Calculated properties

Boltzmann transport with scattering in proportion to the density of states (r2SCAN's bands fitted to HSE06's, with spin-orbit coupling) predicts that NaNbTe2 (P6_3/mmc, hexagonal) (temperature: 600, bands: hse06, doping: 20) has a Seebeck coefficient at 600 K and an electron concentration of 10²⁰ cm⁻³ with a scattering rate proportional to the density of states of -210 μV K⁻¹ and a Seebeck coefficient at 600 K and a hole concentration of 10²⁰ cm⁻³ (scattering rate proportional to the DOS) of 142 μV K⁻¹.
r2SCAN+U predicts that NaLiO (Cmce) has a ⁷Li quadrupolar coupling constant of 0.633 MHz.
r2SCAN meta-GGA gives RbAu5P2 (R3m, rhombohedral) a crystal density of 8.06 g/cm^3, a ΔE vs. competing phases of 189 meV/atom, a cohesion energy of 3.17 eV/atom and a D(EF) of 0.08 per eV per atom.
r2SCAN+rVV10 gives Cs3As2Cl9 (P-3m1, trigonal) an average volume per atom of 29.5 Å^3/atom.